Computed values

With SevenNet-0 (machine-learned potential), we obtain for MgSc₃O (Pm3̄m) a polycrystalline shear modulus in the Voigt-Reuss-Hill approximation of 63.81 GPa, a VRH-averaged elastic modulus E of 166.8 GPa, a C11 of 241.8 GPa, a C12 of 95.25 GPa, a C44 of 58.17 GPa and a Poisson's ratio ν_H in the Hill approximation of 0.307.